Computed values

Within DFT-r2SCAN, a sheet of NpSO5 (+2.4% biaxial strain in its plane) is found to have a total magnetic moment per atom of 0.14 Bohr magnetons per atom. Ni3Cu [I4/mmm] was studied in HSE12s (remark: doubtful: the run may have ended in a false, metastable or unconverged electronic or spin state), where its total magnetic moment per atom equals 0.60 Bohr magnetons per atom.